Crystal  Symmetry  System  Theory  Result
rhombohedral ZnGeN<sub>2</sub>  R3m, no. 160  -  RPA@r²SCAN  heat of formation -0.11 eV/atom
rhombohedral RbYS<sub>2</sub>  R-3m, no. 166  [11-20]–[0001] shear strain: +2.4%  PET-OMAD-S (machine-learned potential)  E<sub>strain</sub> 1.296 meV per atom; shear stress τ 0.658 GPa